DFT results

| Crystal | Method | Remark | Reaction energy at infinite separation of the adsorbed species [eV] |
|---|---|---|---|
| the reaction MoO(N(CH3)2)* → Mo(N(CH3)2)* + O* on Mo(110) | optB88-vdW//rev-vdW-DF2 | this method puts whole depositions too far uphill | 0.03 |
| reaction Ru(C2H5)Cp(CO)2* → Ru(CH3CH)Cp(CO)2* + H* on Ru(0001) | rev-vdW-DF2 | this method puts whole depositions too far uphill | -0.70 |